Computed values

Q: What does transition-state theory on optB88-vdW//r²SCAN+rVV10 (no better than guessing on published processes) give for the initial uptake of SnCl4 with no inhibitor on 2×1 reconstruction of Si(100) saturated with one Cl per dimer atom, compared against amorphous SiO2 carrying 4.1 OH per nm² (precursor pressure of 10 Pa) (remark: r2SCAN+rVV10 missed its lab check on sticking probabilities; first steps on ideal surfaces, not a film's selectivity; one patch of a glass that a learned potential made; the limits are for a further step that takes 1 s or no time; the slab has a lower form; this approach missed its lab check on selectivity; uptake on Cl-terminated Si is rough; uptake on SiO2 may be too low)?
A: The log10(uptake rate on Cl-terminated Si / uptake rate on SiO2) at 250 °C (lower bound) is -22.1, the log10(uptake rate on Cl-terminated Si / uptake rate on SiO2) at 400 °C (lower bound) is -19.9, the log10(uptake rate on Cl-terminated Si / uptake rate on SiO2) at 550 °C (lower bound) is -18.5, the upper bound of log₁₀ of the uptake rate on chlorine-terminated silicon relative to SiO2 at 250 °C is -12.6, the upper bound of log₁₀ of the uptake rate on chlorine-terminated silicon relative to SiO2 at 400 °C is -9.6 and the upper bound of log₁₀ of the uptake rate on chlorine-terminated silicon relative to SiO2 at 550 °C is -7.6.